Calculated properties

With r2SCAN meta-GGA, we obtain for Ta_Sc at the Σ5 (310)[001] STGB in L1₂ Al3Sc (solute swapped for a Sc atom 1.9 Å from the plane of the boundary, one per 1.06 nm² of boundary area) (remark: not checked against measurements) an impurity segregation energy with respect to a substitutional lattice site in bulk Al3Sc (negative if bound) of -0.21 eV.
Calculations on adsorbed SiH3 on tetragonal MoSi2(112) (Si termination, 16.9 F/nm² preadsorbed) (in-plane cell area 1.24 nm²) with optB88-vdW//rev-vdW-DF2 (remark: the same calculation in rev-vdW-DF2 missed its lab check on clean surfaces; the surface itself rearranges; the layer rearranges into a higher form than its reference, and a lower one may exist; the layer has a lower arrangement that the search missed; may include a further rebuilding of the surface) yield a ΔE_f [SiH4(g)/H2(g) reference] of 0.28 eV and a shift in adsorption energy vs. the clean surface (positive if weaker) of 1.08 eV.
Calculations on the reaction Mo(PhEt)2* → Mo(cyclo[C(CHCH3)CHCHCHCHCH])(PhEt)* + H* on Mo(110) precovered with 9.1 H per nm² (1.75 nm² cell, PhEt: ethylbenzene) with harmonic transition-state theory on r2SCAN+rVV10//rev-vdW-DF2 (remark: the same calculation in rev-vdW-DF2 missed its lab check on clean surfaces' barriers; may be too fast, as any rise to the separated fragments isn't counted) yield a log10 k_f(200 °C) in s⁻¹ of 11.2, a log10 k_f(300 °C) in s⁻¹ of 11.6 and a log10 k_f(400 °C) in s⁻¹ of 11.9.
With r2SCAN meta-GGA, we obtain for a Ga atom (with a share of the trapped electrons; neighbours O at 1.87, 1.88 and 1.89 Å; nearest metal In at 2.76 Å; 1.61 Å from the defect) at an O vacancy with one H 2.5 Å away (charge -1; as H on metal; the missing O was bonded to 2 In and 1 Ga; the metals nearest to the vacant site are In at 1.4 Å, Ga at 1.6 Å, In at 2.2 Å, In at 3.2 Å and In at 3.5 Å) in amorphous phase of In-Ga-Zn-O with 10:1:1 cation stoichiometry (remark: not checked against measurements; a learned potential made the glass; metals trap two of the electrons, and in HSE06 such forms are almost never as stable as charge +1; without the cell's charged background, about 0.2 eV higher per unit of positive charge; with the core hole its sign may differ) a Ga 1s BE shift (initial state only) vs. mean Ga BE of the defect-free film of 0.59 eV and an initial-state Ga 1s core-level shift (CLS) from the same atom's binding energy in the pristine structure of 0.55 eV.
Calculations on an O atom (bonded to 1 Ga and 3 Zn; 3.29 Å from the defect) at interstitial H (charge -1; as H on metal; nearest metals Zn at 1.7 Å, Zn at 1.8 Å, Zn at 2.7 Å, Zn at 3.0 Å and Zn at 3.3 Å) in amorphous Ga-Zn-O with Ga:Zn = 1:2 with r2SCAN meta-GGA (remark: such values missed their lab check; a learned potential made the glass; usually not the lowest form at this charge; includes a lasting rearrangement of the glass) yield a ¹⁷O QCC (C_Q) of 1.96 MHz and an electric-field-gradient (EFG) asymmetry η of 0.81.
Calculations on N on O's site next to N on O's site in anatase TiO2 (I41/amd) (charge -1, spin 1/2, about C1 symmetry, nucleus: N with 3 Ti at 1.96 to 2.05 Å, part of the defect and with the most spin) with HSE06 hybrid DFT (remark: this charge is never the stable one) yield a smallest-magnitude principal value of the ¹⁴N hyperfine tensor of -13.7 MHz, an intermediate-magnitude principal value of the ¹⁴N hyperfine tensor of -14.2 MHz, a ¹⁴N HFC tensor principal value of greatest magnitude of 87.6 MHz and a core polarisation term of the ¹⁴N isotropic HFCC of -35.9 MHz.
Calculations on a Li dopant on an Al site complexed with a Li dopant on an Al site in AlN (energetically preferred configuration in each charge state) with r2SCAN meta-GGA (remark: the pair may not be bound; not checked against measurements) yield a V_rel (q = -3, E_F = VBM) of 7.8 Å^3, a ΔV_rel (q = -3, E_F = E_C) of -12.5 Å^3, a ∂E^f/∂ε_biax, (001) plane, tensile ε > 0, q = -3, E_F = VBM of -538 meV/%, a dE_f/dε for uniaxial stress ∥ [100] (ε > 0 in tension, q = -3, E_F = E_VBM, min. over orientations) of -195 meV/% and an upper limit over orientations of the formation energy vs. tensile strain slope, uniaxial stress along [100], charge -3, Fermi energy at the valence band edge of -190 meV/%.
With RPBE//r2SCAN+rVV10, we obtain for the reaction MgCp2 → Mg(C5H5)* + C5H5* (dissociative adsorption) on clean Ge(100)-p(2×2) with buckled dimers (A = 1.28 nm² per surface cell) (remark: not checked against measurements) an E_ads before reaction (negative = bound) of 0.32 eV, a reaction energy with the separated reactants as the zero of energy, to the product of 0.92 eV and a reaction energy relative to the separated reactants, product at the best site found of 0.20 eV.
Calculations on a Zn atom (bonded to 5 O; 3.01 Å from the defect) at interstitial H (charge +1; as a hydroxyl; nearest metals Ga at 2.3 Å, In at 2.5 Å, Ga at 2.8 Å, In at 2.9 Å and Zn at 3.0 Å) in amorphous phase of In-Ga-Zn-O with 5:1:3 cation stoichiometry with r2SCAN meta-GGA (remark: such values missed their lab check; a learned potential made the glass; includes a lasting rearrangement of the glass) yield a ⁶⁷Zn quadrupole coupling constant (C_Q) of 12.0 MHz and an electric-field-gradient (EFG) asymmetry η of 0.84.
With HSE06//r2SCAN+rVV10, we obtain for the reaction O(surface) + 1/2 S2(g) → S(surface) + 1/2 O2(g) on initially bare α-Al2O3(0001), after replacing 2.9 O per nm² by S (1.37 nm² cell) (remark: not checked against measurements; a rebuilt layer, which a real surface needn't reach) a mean reaction energy between zero coverage and this coverage of 2.20 eV.
With RPBE//rev-vdW-DF2, we obtain for SiF2N(CH3)2* dissociation to N(CH3)2* + SiF2* on Mo5Si3(110)-Si (remark: not checked against measurements) a surface reaction energy ΔE, each adsorbate in its own cell of -0.28 eV.
Calculations on SiH3CH3* → SiH2CH3* + H* on Br-precovered, Si-terminated NbSi2(10-12) (6.5 Br/nm²) (in-plane cell area 1.53 nm²) with harmonic transition-state theory on rev-vdW-DF2 (remark: this method missed its lab check on clean surfaces' barriers; the surface itself rearranges; an adsorbed state may be short-lived) yield a log10 k_f(200 °C) in s⁻¹ of 5.1, a log10 k_f(300 °C) in s⁻¹ of 6.1 and a log10 k_f(400 °C) in s⁻¹ of 6.8.